First-principles data

When O grain boundary diffusion along the Σ9 (114)[1-10] symmetric tilt boundary in fcc Au is calculated with r2SCAN meta-GGA (remark: this method missed its lab check), the migration activation energy E<sub>m</sub> of the O interstitial along [1-10] is 0.26 eV and the migration activation energy E<sub>m</sub> of the O interstitial along [22-1] is 0.74 eV.

When O diffusion along the coincidence interface of Cu(111) with two sheets of graphene (matched at 12:13 surface cells, rotated by 16.1°, graphene strained by -1.5% and -1.5%) is calculated with RPBE+D4 (remark: the same calculation in r2SCAN missed its lab check; an idealized interface), the migration activation energy E<sub>m</sub> of the O interstitial along [-101] is 0.37 eV and the migration activation energy E<sub>m</sub> of the O interstitial along [1-21] is 0.37 eV.

When O diffusing along the (11-23)[1-100] STGB of hcp Ru is calculated with RPBE (remark: the same calculation in r2SCAN missed its lab check), the migration activation energy E<sub>m</sub> of the O interstitial along [1-100] is 0.59 eV and the migration activation energy E<sub>m</sub> of the O interstitial along [11-2-2] is 0.81 eV.

When diffusion of O along the Σ3 (111) symmetric tilt grain boundary with a [1-10] tilt axis in bcc Mo is calculated with r2SCAN meta-GGA (remark: this method missed its lab check), the migration activation energy E<sub>m</sub> of the O interstitial along [1-10] is 1.64 eV and the migration activation energy E<sub>m</sub> of the O interstitial along [11-2] is 1.65 eV.

When O diffusion along the bcc-W Σ13 (510)[001] symmetrical tilt grain boundary is calculated with GGA-PBEsol (remark: the same calculation in r2SCAN missed its lab check), the migration activation energy E<sub>m</sub> of the O interstitial along [001] is 0.74 eV and the migration activation energy E<sub>m</sub> of the O interstitial along [1-50] is 3.30 eV.